DFT results

r²SCAN predicts that the recoil ejection of SiH2F from the surface of (110)-oriented Si slab with one Si-H bond per top atom, to which 3.2 HF per nm² is then added (whole SiH2F group kicked along the outward surface normal, 1 Si–Si bond to the surface, group's Si atom 0.95 Å below the topmost atom, 1.25 nm² cell, 0 K) (remark: on a coarse k-mesh that may miss the band edges) has a computed slab band gap before the recoil of 2.14 eV.